Task: estimate the r2SCAN+rVV10//rev-vdW-DF2 result for the formation of Mo(CH3NCH2)(N(CH3)2)3* and H* from Mo(N(CH3)2)4* on the (110) surface of Mo with O preadsorbed at an areal density of 11.4 nm⁻² (supercell area of 1.75 nm²) (remark: the same calculation in rev-vdW-DF2 missed its lab check on clean surfaces' barriers; the layer has a lower arrangement that the search missed; any barrier to entering the layer is left out).
Answer: energy of the transition state relative to the gas-phase reactant -1.79 eV

Q: What does RPBE//rev-vdW-DF2 give for the reaction Ru(cymene)(chd)* → Ru(cyclo[C(C(CH3)2)CHCHC(CH3)CHCH])(chd)* + H* on Ru(0001) precovered with 0.6 cymene per nm² (1.59 nm² cell, chd: 1,3-cyclohexadiene, cymene: p-cymene) (remark: any barrier to entering the layer is left out)?
A: The energy of the transition state relative to the gas-phase reactant is 2.02 eV.